amorphous form of InGaZnO4, O atom (bonded to 2 In and 1 Ga; 3.62 Å from the defect) at interstitial H (charge +1; as a hydroxyl; nearest metals Zn at 2.3 Å, Ga at 2.4 Å, Zn at 2.8 Å, In at 3.0 Å and Ga at 3.1 Å) by LAK on r2SCAN geometries (remark: such values missed their lab check; a learned potential made the glass; the structure isn't a minimum in HSE06; includes a lasting rearrangement of the glass) -> ¹⁷O quadrupole coupling constant (C_Q) 3.56 MHz